DFT results

Si<sub>2</sub>N<sub>2</sub>O, (110) thin film, about 14 Å thick, with P for the outermost N
functional: DFT (LDA)
ionization potential: 5.98 eV